Calculations on Ru (space group Fm-3m) ([11-2] shear on (111) at fixed hydrostatic p = 4 GPa, other σij relaxed, σ and ε taken with respect to the unsheared state at p) with DFT (r2SCAN) yield a distance between the Ru-Ru neighbours that the load stretches most (at 0% shear strain) of 2.666 Å, a distance between the Ru-Ru neighbours that the load stretches most (at 1.4% shear strain) of 2.682 Å, a distance between the Ru-Ru neighbours that the load stretches most (at 3.5% shear strain) of 2.707 Å and a distance between the Ru-Ru neighbours that the load stretches most (at 7% shear strain) of 2.751 Å.